Calculated properties

formula & symmetry & functional & remark & total magnetic moment per atom [μB/atom] \\
\hline
tetragonal TiV2C3 & No. 139 & r²SCAN & - & 0.0 \\
monoclinic CaHfSi2O7 & No. 5 & r²SCAN & - & 0.0 \\
monoclinic Hg8Mo3O13 & No. 13 & r2SCAN+rVV10 & - & 0.0 \\
monoclinic Hf2Zr3AlSi2N & No. 15 & r²SCAN & - & 0.0 \\
orthorhombic In(TeO3)Br & No. 31 & r²SCAN & - & 0.0 \\
tetragonal AgAlGeO4 & No. 82 & r2SCAN+rVV10 & - & 0.0 \\
V3Os5CuGe & R3m & r²SCAN & - & 0.0 \\
trigonal In5ON4 & No. 164 & r²SCAN & - & 0.0 \\
monoclinic U2Cr2C3 & No. 12 & r²SCAN & the magnetic order is undecided & 0.0 \\
hexagonal lithium borocarbide & No. 194 & r2SCAN+rVV10 & - & 0.0 \\
rhombohedral scandium bromide & No. 167 & r²SCAN & - & 0.0 \\
Mg3NbN3F & R3m & r²SCAN & the magnetic order is undecided & 0.0 \\
Al4Rh2O9 & P63/mcm & HSE & - & 0.0 \\
monoclinic SnSiAs2 & No. 10 & r²SCAN & - & 0.0 \\
Cu5MgO8 & I-4m2 & r2SCAN+U & - & 0.0 \\
tetragonal LiCuBeSiS4 & No. 82 & HSE & - & 0.0 \\